Computed values

LaO(O3) (space group Pcca) by r²SCAN => formation enthalpy -1.74 eV per atom
BaCd18Zn17Se36 (barium cadmium zinc selenide) (space group I-42m) by r2SCANh => volume per atom 26.1 Å3/atom
Be2TeSe (space group Cmmm), (001) surface by r2SCAN+rVV10 => E_surf 0.51 J/m^2
intermetallic KAu2Sn2 (space group I4/mmm) by r2SCAN+rVV10 => formation enthalpy -0.26 eV per atom
ZrAs3 (zirconium arsenide) (space group P21/m), (001) face by r2SCAN+D4 (remark: perhaps lowered by a distortion) => E_surf 0.32 J/m^2
Sc2Ti3Si4 (space group P41212) by r²SCAN => formation enthalpy -0.87 eV per atom
Mg2Zn16P6Se9 (space group C222) by r2SCAN+rVV10 => volume per atom 20.7 Å3/atom
Ba2Ta2O7 (space group Cmcm) by r²SCAN => calculated minimum direct energy gap 3.43 eV
Zn11Mn6Fe6O32 (zinc manganese iron oxide) (space group C2/m) by r2SCAN+U => formation enthalpy -1.76 eV per atom
AgCu2NbTe4 (space group P-42m) by HSE => calculated minimum direct energy gap 2.00 eV, calculated band-gap energy (incl. SOC) 1.32 eV
SrRuO4 (strontium ruthenium oxide) (space group I41/a) by r²SCAN => area-weighted mean surface energy from the Wulff construction 0.53 J/m^2, fractional area of the dominant set of symmetry-equivalent faces on the Wulff polyhedron 37 %, flatness of the equilibrium crystal shape 1.41, degree of elongation of the equilibrium particle shape 1, sphericity Ψ of the equilibrium particle shape 0.93, E_f of a 5 nm nanoparticle -1.747 eV per atom
Zn9P2Se6 (space group Imm2) by r2SCAN+rVV10 => rigidity modulus 31 GPa, modulus of elasticity in tension 82 GPa
RaSiTeSe2 (space group Pnma) by r²SCAN => volume per atom 31.3 Å3/atom
Zr2Ta4Ni6Al (space group R-3m) by r²SCAN => formation enthalpy -0.37 eV per atom
BaNd2Ir2H12Te (space group P-3m1) by r²SCAN => bulk modulus K 54 GPa
Sc2TiO5 (scandium titanium oxide) (space group Pnma), (100) face by r²SCAN => E_surf 1.01 J/m^2